r2SCAN+D4 predicts that a neutral missing nitrogen atom (V_N) (site 1 of 3) in InAl2N3 (No. 9) (36-atom supercell, referenced to the pure elements) has a formation energy E_f of 3.98 eV. r2SCAN+rVV10 gives a neutral Zr vacancy (next to 1 Hf, 12 Zn and 3 Zr) in HfZr2NbZn8 (Cm) (36-atom cell, from the pure elements) a formation energy E_f of 1.79 eV.